DFT results

formula; case; method; remark; distance from the attacked C to the double bond's other C [Å]; r(C_attacked–N_molecule) [Å]; interatomic distance between the reacting molecule's N and the migrating H [Å]; distance from the double bond's other C to the transferred H [Å]
amorphous C₉₆H₅₄ (a-C:H, [H] = 36 at.%); reaction C=C + NH3 → C(NH2)-CH of one molecule with one C=C bond, at one 1.32 Å bond picked as typical, with the attacked C bonded to 3 C, and the double bond's other C to 3 C at angles of 116° and 126° to the bond, with the molecule beside it, before it reacts; r2SCAN+rVV10; the glass is a bond-switching model; 1.33; 3.77; 1.02; 2.58